DFT results

We ran PBE on Ga incorporated on the Cd sublattice in KCdSb [P4/nmm, tetragonal] (1-in-8 replacement) (remark: doubtful: it includes the strain energy of another functional's geometry) and found that its ΔE_sub is 0.16 eV.

We ran PBE on N incorporated on the O sublattice (6-fold site) in Sr2NiWO6 [I4/m, tetragonal] (1-in-18 replacement) (remark: doubtful: it includes the strain energy of another functional's geometry) and found that its ΔE_sub is 3.96 eV.

When Ga incorporated on the Si sublattice in TiGeSi [Fdd2, orthorhombic] (1-in-12 replacement) is calculated with PET-OMAD-S (machine-learned potential), the ΔE_sub is 0.38 eV.

When Ir incorporated on the Pt sublattice (12-fold site) in Pt5HgP [P4/mmm, tetragonal] (1-in-20 replacement) is calculated with r2SCAN, the ΔE_sub is 1.25 eV.

When Sb incorporated on the Sn sublattice (site 1 of 2) in MgCdSn2O6 [R3, rhombohedral] (1-in-8 replacement) is calculated with PBEsol (remark: doubtful), the ΔE_sub is 1.28 eV.

When Cl incorporated on the Te sublattice (next to 3 Mg and 1 Zn) in MgZnTe2 [P3m1, trigonal] (1-in-18 replacement) is calculated with PET-OMat-S (machine-learned potential), the ΔE_sub is -0.80 eV.

We ran PBEsol on Ru incorporated on the Co sublattice in skutterudite CoP3 (1-in-8 replacement) and found that its ΔE_sub is 0.72 eV.

We ran SevenNet-0+D3(BJ) (machine-learned potential) on C incorporated on the N sublattice in wurtzite GaN [P63mc, hexagonal] (1-in-18 replacement) and found that its ΔE_sub is 3.01 eV.

When Br incorporated on the S sublattice in In2Ga2SSe3 [P3m1, trigonal] (1-in-4 replacement) is calculated with LDA (remark: doubtful: it includes the strain energy of another functional's geometry), the ΔE_sub is 0.52 eV.

We ran r2SCAN on Ge incorporated on the In sublattice in HgInGaTe4 [I-4, tetragonal] (1-in-5 replacement) (remark: doubtful) and found that its ΔE_sub is 1.59 eV.

When Cu incorporated on the Mg sublattice in MgCd3S4 [R3m, rhombohedral] (1-in-4 replacement) is calculated with PBEsol, the ΔE_sub is 3.28 eV.

We ran r2SCAN on Ti incorporated on the In sublattice (site 2 of 2) in In3GaP4 [Amm2, orthorhombic] (1-in-12 replacement) (remark: doubtful: it includes the strain energy of another functional's geometry) and found that its ΔE_sub is -0.25 eV.